Calculated properties

At the r²SCAN on HSE06 geometries level, the Zn-Cr pair (Zn_Si–Cr_i) in c-Si (charge +1, spin 3/2, about C3v symmetry, nucleus: Si with 4 Si at 2.35 to 2.36 Å, 4.7 Å from the atom with the most spin, mean of 3 alike) (remark: may be spin-contaminated; the isotropic part lacks core polarization) shows an isotropic part of the ²⁹Si hyperfine tensor of -3.20 MHz and a b(²⁹Si) (A∥ = a + 2b) of -0.15 MHz.
According to PBEsol on HSE06 geometries, the C-F pair (C_Si–F_C) in 4H-SiC (4H polytype, charge 0, spin 1/2, on the hexagonal site of Si and the quasi-cubic site of C, about Cs symmetry, nucleus: Si with 4 C at 1.88 to 1.91 Å, 2.8 Å from the atom with the most spin, mean of 2 alike) (remark: the isotropic part lacks core polarization) has an isotropic part of the ²⁹Si hyperfine tensor of -20.6 MHz and a b(²⁹Si) (A∥ = a + 2b) of -1.65 MHz.